Relaxed structures from a DFT study of the aqueous cleavage of the Si-O bond of Si(OH)3-OAl(OH)2(H2O) (a cluster model of a silicate of Al) by OH⁻; 3 further explicit waters

They can include metastable forms and fragments. Learned potentials proposed many of the starting structures.

An intermediate (1 Al, 14 H, 11 O and 1 Si atoms, charge -1, singlet), relaxed in B3LYP-D4 in a continuum of water:
27
pbc="F F F"
O -0.951 -2.176 -0.243
Al -0.026 -1.343 1.047
O 0.361 -2.196 2.554
O 1.687 -1.951 0.184
O 0.473 0.31 0.767
Si -0.05 1.725 0.144
O 0.262 3.18 0.964
O -1.651 1.673 1.058
O -0.965 1.702 -1.302
O -0.661 -0.782 -2.569
O 1.44 1.899 -0.842
O -1.74 -0.719 1.909
O 2.044 -0.459 -1.953
H -1.905 -2.205 -0.088
H 1.214 -2.65 2.574
H 1.742 -2.887 -0.064
H -1.729 -0.762 2.877
H 1.124 3.55 0.726
H -1.687 2.331 1.765
H -1.912 1.742 -1.108
H -0.797 0.13 -2.224
H 1.372 2.582 -1.524
H 1.89 0.442 -1.543
H -0.79 -1.345 -1.759
H -1.8 0.279 1.654
H 1.165 -0.654 -2.353
H 1.891 -1.418 -0.651
